First-principles data

At the r2SCAN+rVV10 level, the antipolar Pbca phase of ZrO2 with Ca substituted on 3.12% of the cation sites and 1.56% of the O sites vacant for charge compensation (lattice-matched to the polar phase's (001) plane under -2% biaxial strain, own minimum-energy orientation, cation disorder from a single Zr31CaO63 SQS) shows a mean Bader charge on Ca atoms of 1.58 e, a mean Bader charge on Zr atoms of 2.68 e and a mean Bader charge on O atoms of -1.35 e.
According to ωB97X-D3(BJ), the TS of the ligand exchange TiBr4(g) + Al(CH3)3(g) → Ti(CH3)Br3(g) + Al(CH3)2Br(g) (singlet pathway, elementary step 2 of 2) has a distance between the Al and Br atoms that become bonded in the reaction of 2.34 angstrom and an Al-Br Mayer bond order (bond formed by the reaction) of 0.81.
According to transition-state theory on HSE06-D3(BJ)//r2SCAN+rVV10, bis(ethylcyclopentadienyl)ruthenium adsorbed on a full inhibitor layer of aniline (bound by aniline + OH* → C6H6N* + H2O; 3.6 per nm²), less one molecule per cell, on wurtzite CoO(0001) with 5.7 bridging OH per nm² (a model of cobalt's native oxide) (1.40 nm² cell) (remark: not checked against measurements; the reference layer relaxed to a lower form; with estimated vibrations) has an activation energy of non-dissociative desorption at 250 °C (Arrhenius) of 1.00 eV, a log10 k_des (k_des in s⁻¹) for desorption of the intact molecule at 150 °C of 6.3, a log10 k_des (k_des in s⁻¹) for desorption of the intact molecule at 250 °C of 8.6 and a log10 k_des (k_des in s⁻¹) for desorption of the intact molecule at 350 °C of 10.2.
According to r2SCAN+rVV10, H2 adsorbed on TiN(111) whose next N layer is made up entirely of O, with one H per three O, attached to O (molecularly adsorbed at 1.08 per nm²) (remark: an idealized termination) has a min. nonbonded d(H···Ti), H in adsorbate, Ti in surface of 3.47 angstrom and a largest change in H-H bond length on adsorption of 0.005 angstrom.